Calculated properties

DFT (LDA) run on NiPS3 (No. 12), (001) plane strained biaxially by +1.5%, remaining dimensions unchanged finished: magnetic moment = 0.00 μB per atom